First-principles data

LAK gives BaMgGa in P4/nmm a volume of 32 Å³/atom. DFT (LDA) predicts that the tin niobium telluride Sn2NbTe2 in I4/mmm has a volume of 24 Å³/atom. DFT-PBEsol gives Ca5Au2O8 in I4/mmm a volume of 13 Å³/atom. r²SCAN+SOC predicts that the silver tin hydride Ag2SnH6 in P-3m1 has a volume of 14 Å³/atom. Hartree-Fock predicts that BSi2As in I-42d (-0.5% biaxial strain in the (100) plane) has a volume of 17 Å³/atom. PET-OMat-S (machine-learned potential) predicts that the potassium tantalum arsenide KTaAs2 in I-42d (biaxially strained by +1.6% in the (001) plane) has a volume of 35 Å³/atom. HSE06+D3 gives N in C2221 (at 1 GPa) (remark: doubtful: two programs disagree under rVV10) a volume of 18 Å³/atom. r²SCAN-L predicts that AgCuSn intermetallic in P-6m2 has a volume of 19 Å³/atom. rigid-ion Morse (force field) predicts that Ba2ZrGeO6 in Fm-3m has a volume of 13 Å³/atom. DFT-PBEsol gives AlB4N5 in I-4m2 (-1% uniaxial strain along [110]) a volume of 7 Å³/atom. DFT (LDA) predicts that Ti4SnGeAs2Te4 in I-42m (at 1.5 GPa) has a volume of 19 Å³/atom. GFN1-xTB (tight binding) gives Ga2AlP2As in P-3m1 a volume of 18 Å³/atom.